{"compound": "Mo1 N3 Y1", "space_group": "#11", "system": "(110) slab, 8.9 Å thick film", "method": "r²SCAN", "conduction band minimum below the vacuum level [eV]": 3.9}
{"compound": "BaZn2InSn", "space_group": "P4/nmm", "system": "(100) surface, 4.6 Å film", "method": "HISS", "computed energy gap [eV]": 0.0}
{"compound": "ordered Mg0.375Cd0.125Zn0.5O", "space_group": "#156", "system": "neutral Zn antisite on the Mg site (site 2 of 3), 48-atom supercell, elemental reference states", "method": "SevenNet-0 (machine-learned potential)", "formation enthalpy [eV]": 2.3}
{"compound": "ordered TaW0.5Mo0.5", "space_group": "#123", "method": "PBEsol+DMFT", "largest lasting magnetic moment of any d shell in the paramagnetic regime [μ_B]": 0.058, "highest instantaneous on-site magnetic moment of the d electrons [μ_B]": 1.727, "QP mass enhancement": 1.032}